## ordered LiGaSi₀.₅Ge₁.₅O₆ (space group P1)
PBE0 results
theoretical band-gap energy: 5.66 eV

## strontium magnesium boride (SrMgB₈) (space group Pmn2₁)
RPBE results
density of states N(E) averaged over approximately EF ± 0.4 eV: 0.027 states/eV per atom

## ordered In₀.₂₅Al₀.₇₅Sb (space group Amm2), ε_[001] = -1%, uniaxial
PBE results
distance from Sb to its farthest first-shell neighbor: 2.827 Å
average transverse strain: 0.327 %

## ferroelectric orthorhombic ZrO₂, ε_[010] = -3%, uniaxial
rigid-ion Morse (force field) results
energy relative to the unstrained structure: 13.08 meV per atom
stress along the uniaxial loading direction (positive for tension): -11.97 GPa